Relaxed structures from a DFT study of these cases:
- the reaction La* + Cl* + HBr(g) → LaBr* + HCl(g) at a top La atom (originally bonded to 8 Cl) on LaCl3(10-10)
- the reaction LaBr* + 2 Cl* → La vacancy + LaCl2Br(g) at a top La atom (originally bonded to 8 Cl) on LaCl3(10-10)
- the reaction La* + 3 Cl* → La vacancy + LaCl3(g) at a top La atom (originally bonded to 8 Cl) on LaCl3(10-10)
- the reaction La* + 3 Cl* + HBr(g) → La vacancy + LaCl2Br(g) + HCl(g) at a top La atom (originally bonded to 8 Cl) on LaCl3(10-10)
- the etch reaction LaCl3(s) + HBr(g) → LaCl2Br(g) + HCl(g) of bulk LaCl3 (P63/m)
- a top La atom (originally bonded to 8 Cl) carrying 1 Br (the surface has 1 Cl fewer) on LaCl3(10-10)

They can include metastable forms and reference structures, such as a clean host or a free molecule. Learned potentials proposed many of the starting structures, and made any amorphous part.

A slab (1 Br, 71 Cl and 24 La atoms), relaxed in r2SCAN+rVV10 with the first 24 atoms held:
96
Lattice="14.9225 0 0 7.4612 13.1115 0 0 0 32.5" pbc="T T F"
Cl 4.605 1.092 6.001
Cl 12.065 1.092 6
Cl 4.604 5.463 6
Cl 12.065 5.463 6
Cl 12.065 9.834 6
Cl 19.526 9.833 6.001
Cl 1.692 1.092 7.381
Cl 9.152 1.092 7.381
Cl 9.153 5.463 7.381
Cl 16.614 5.463 7.381
Cl 9.153 9.833 7.381
Cl 16.614 9.833 7.381
La 3.735 3.277 7.649
La 11.196 3.277 7.649
La 11.196 7.648 7.649
La 18.657 7.647 7.649
La 11.196 12.018 7.649
La 18.657 12.018 7.649
Cl 6.613 3.278 7.957
Cl 14.074 3.277 7.956
Cl 6.613 7.648 7.957
Cl 14.074 7.648 7.956
Cl 14.074 12.018 7.957
Cl 21.535 12.018 7.956
Cl 4.498 1.092 9.484
Cl 11.959 1.092 9.484
Cl 4.498 5.462 9.484
Cl 11.959 5.463 9.484
Cl 11.959 9.834 9.484
Cl 19.42 9.833 9.484
La 7.429 1.093 9.77
La 14.888 1.093 9.769
La 7.429 5.461 9.771
La 14.889 5.462 9.769
La 7.428 9.833 9.768
La 14.889 9.833 9.768
Cl 1.934 3.277 9.969
Cl 9.397 3.277 9.969
Cl 9.396 7.648 9.969
Cl 16.857 7.648 9.969
Cl 9.395 12.019 9.969
Cl 16.857 12.019 9.97
Cl 6.288 3.278 11.386
Cl 13.744 3.278 11.384
Cl 6.287 7.646 11.385
Cl 13.746 7.649 11.383
Cl 13.748 12.021 11.384
Cl 21.207 12.018 11.384
Cl 1.167 1.094 12.47
Cl 8.636 1.095 12.473
Cl 8.636 5.46 12.473
Cl 16.09 5.461 12.47
Cl 8.632 9.835 12.468
Cl 16.093 9.832 12.468
Cl 5.523 1.094 13.886
Cl 12.979 1.089 13.884
Cl 5.524 5.461 13.886
Cl 12.979 5.466 13.884
Cl 12.983 9.835 13.882
Cl 20.444 9.83 13.883
La 7.491 3.277 14.092
La 14.944 3.279 14.088
La 7.491 7.649 14.083
La 14.95 7.648 14.083
La 7.489 12.02 14.083
La 14.951 12.017 14.084
Cl 2.956 3.278 14.369
Cl 10.414 3.277 14.409
Cl 17.881 7.643 14.367
Cl 10.422 7.657 14.367
Cl 10.419 12.024 14.366
Cl 17.883 12.009 14.368
Cl 0.839 1.095 15.898
Cl 8.305 1.079 15.898
Cl 8.306 5.475 15.898
Cl 15.762 5.461 15.898
Cl 8.304 9.836 15.895
Cl 15.765 9.83 15.896
La 3.719 1.095 16.205
La 11.186 1.066 16.211
La 3.72 5.46 16.204
La 11.187 5.488 16.21
La 11.182 9.842 16.204
La 18.643 9.823 16.205
Cl 5.768 3.278 16.478
Cl 13.21 3.279 16.47
Cl 5.763 7.645 16.475
Cl 13.228 7.655 16.475
Cl 13.224 12.018 16.474
Cl 20.689 12.011 16.476
Cl 2.85 3.277 17.851
Cl 17.769 7.641 17.851
Cl 10.311 7.669 17.855
Cl 10.307 12.027 17.85
Cl 17.772 11.997 17.856
Br 10.263 3.277 18.063

A slab (1 Br, 71 Cl and 24 La atoms), relaxed in r2SCAN+rVV10 with the first 24 atoms held:
96
Lattice="14.9225 0 0 7.4612 13.1115 0 0 0 32.5" pbc="T T F"
Cl 4.605 1.092 6.001
Cl 12.065 1.092 6
Cl 4.604 5.463 6
Cl 12.065 5.463 6
Cl 12.065 9.834 6
Cl 19.526 9.833 6.001
Cl 1.692 1.092 7.381
Cl 9.152 1.092 7.381
Cl 9.153 5.463 7.381
Cl 16.614 5.463 7.381
Cl 9.153 9.833 7.381
Cl 16.614 9.833 7.381
La 3.735 3.277 7.649
La 11.196 3.277 7.649
La 11.196 7.648 7.649
La 18.657 7.647 7.649
La 11.196 12.018 7.649
La 18.657 12.018 7.649
Cl 6.613 3.278 7.957
Cl 14.074 3.277 7.956
Cl 6.613 7.648 7.957
Cl 14.074 7.648 7.956
Cl 14.074 12.018 7.957
Cl 21.535 12.018 7.956
Cl 4.498 1.092 9.485
Cl 11.959 1.094 9.484
Cl 4.498 5.463 9.484
Cl 11.959 5.461 9.484
Cl 11.959 9.832 9.485
Cl 19.42 9.834 9.485
La 7.429 1.092 9.769
La 14.889 1.094 9.77
La 7.429 5.462 9.769
La 14.889 5.461 9.77
La 7.427 9.835 9.769
La 14.888 9.831 9.769
Cl 1.936 3.277 9.969
Cl 9.396 3.277 9.968
Cl 9.396 7.649 9.968
Cl 16.856 7.647 9.968
Cl 9.395 12.019 9.968
Cl 16.857 12.017 9.969
Cl 6.289 3.278 11.385
Cl 13.754 3.277 11.391
Cl 6.287 7.649 11.382
Cl 13.745 7.64 11.389
Cl 13.748 12.017 11.382
Cl 21.206 12.026 11.389
Cl 1.177 1.089 12.468
Cl 8.638 1.093 12.469
Cl 8.639 5.462 12.468
Cl 16.1 5.466 12.467
Cl 8.635 9.837 12.466
Cl 16.096 9.829 12.466
Cl 5.528 1.091 13.878
Cl 12.995 1.117 13.924
Cl 12.996 5.438 13.924
Cl 5.528 5.465 13.878
Cl 12.988 9.828 13.881
Cl 20.449 9.838 13.881
La 7.497 3.277 14.084
La 14.985 3.278 14.088
La 14.954 7.647 14.088
La 7.494 7.654 14.078
La 7.492 12.021 14.088
La 14.954 12.013 14.079
Cl 2.978 3.277 14.363
Cl 10.428 3.278 14.392
Cl 10.423 7.647 14.371
Cl 17.893 7.655 14.363
Cl 10.431 12.011 14.364
Cl 17.885 12.02 14.371
Cl 0.877 1.071 15.888
Cl 8.289 1.079 15.893
Cl 8.289 5.476 15.894
Cl 15.8 5.484 15.888
Cl 8.308 9.838 15.895
Cl 15.77 9.828 15.895
La 3.74 1.087 16.202
La 11.154 1.079 16.232
La 3.741 5.469 16.202
La 11.154 5.476 16.231
La 11.187 9.836 16.204
La 18.649 9.83 16.203
Cl 5.777 3.277 16.472
Cl 13.222 7.65 16.481
Cl 5.773 7.656 16.471
Cl 13.235 12.011 16.471
Cl 20.683 12.017 16.482
Br 13.323 3.278 16.715
Cl 2.857 3.277 17.839
Cl 10.213 3.277 17.84
Cl 17.787 7.648 17.854
Cl 10.298 7.667 17.862
Cl 10.325 12.018 17.853
Cl 17.759 12.002 17.862

A slab (1 Br, 71 Cl and 24 La atoms), relaxed in r2SCAN+rVV10 with the first 24 atoms held:
96
Lattice="14.9225 0 0 7.4612 13.1115 0 0 0 32.5" pbc="T T F"
Cl 4.605 1.092 6.001
Cl 12.065 1.092 6
Cl 4.604 5.463 6
Cl 12.065 5.463 6
Cl 12.065 9.834 6
Cl 19.526 9.833 6.001
Cl 1.692 1.092 7.381
Cl 9.152 1.092 7.381
Cl 9.153 5.463 7.381
Cl 16.614 5.463 7.381
Cl 9.153 9.833 7.381
Cl 16.614 9.833 7.381
La 3.735 3.277 7.649
La 11.196 3.277 7.649
La 11.196 7.648 7.649
La 18.657 7.647 7.649
La 11.196 12.018 7.649
La 18.657 12.018 7.649
Cl 6.613 3.278 7.957
Cl 14.074 3.277 7.956
Cl 6.613 7.648 7.957
Cl 14.074 7.648 7.956
Cl 14.074 12.018 7.957
Cl 21.535 12.018 7.956
Cl 4.498 1.092 9.484
Cl 11.959 1.092 9.484
Cl 4.498 5.463 9.484
Cl 11.959 5.462 9.484
Cl 11.959 9.833 9.484
Cl 19.42 9.833 9.484
La 7.428 1.092 9.775
La 14.889 1.092 9.767
La 7.428 5.461 9.77
La 14.889 5.464 9.768
La 7.428 9.831 9.768
La 14.889 9.835 9.77
Cl 1.935 3.279 9.968
Cl 9.395 3.273 9.974
Cl 9.396 7.645 9.968
Cl 16.857 7.651 9.968
Cl 9.396 12.017 9.968
Cl 16.857 12.022 9.974
Cl 6.283 3.276 11.386
Cl 13.746 3.278 11.38
Cl 6.287 7.645 11.382
Cl 13.748 7.651 11.382
Cl 13.744 12.02 11.385
Cl 21.207 12.017 11.38
Cl 1.172 1.092 12.461
Cl 8.621 1.092 12.502
Cl 8.635 5.457 12.473
Cl 16.094 5.47 12.465
Cl 8.633 9.827 12.465
Cl 16.096 9.839 12.473
Cl 5.517 1.092 13.902
Cl 12.988 1.092 13.884
Cl 5.516 5.472 13.878
Cl 12.981 5.462 13.881
Cl 12.976 9.824 13.878
Cl 20.442 9.833 13.881
La 7.477 3.292 14.091
La 14.956 3.281 14.073
La 7.488 7.645 14.086
La 14.948 7.651 14.086
La 7.494 12.015 14.073
La 14.939 12.003 14.091
Cl 2.953 3.28 14.362
Cl 10.418 3.258 14.408
Cl 10.416 7.641 14.368
Cl 17.877 7.655 14.369
Cl 10.414 12.017 14.362
Cl 17.88 12.037 14.408
Cl 0.84 1.093 15.885
Cl 8.306 5.457 15.908
Cl 15.759 5.471 15.892
Cl 8.298 9.824 15.892
Cl 15.767 9.838 15.908
Br 8.253 1.092 16.119
La 3.702 1.092 16.21
La 11.257 1.092 16.25
La 3.705 5.471 16.204
La 11.19 5.461 16.212
La 11.166 9.825 16.204
La 18.651 9.835 16.212
Cl 5.723 3.318 16.474
Cl 13.263 3.289 16.471
Cl 5.761 7.645 16.475
Cl 13.223 7.65 16.474
Cl 13.184 11.977 16.474
Cl 20.725 12.009 16.472
Cl 2.817 3.274 17.845
Cl 10.278 12.02 17.845
Cl 10.398 3.304 17.906
Cl 10.308 7.646 17.855
Cl 17.768 7.652 17.856
Cl 17.859 11.992 17.906

A molecule (1 Br, 2 Cl and 1 La atoms), relaxed in r2SCAN+rVV10:
4
pbc="F F F"
La -0.151 0.049 0.352
Cl 2.33 -0.092 1.017
Cl -1.286 -2.181 -0.238
Br -0.893 2.225 -1.131
